According to r2SCAN-D4//ωB97X-D3(BJ), the capture of a free electron by vapor-phase Zn(SH)₂ with dissociation to Zn(SH)⁻ + SH (remark: not checked against measurements) has a thermochemical threshold energy at 0 K of 1.87 eV.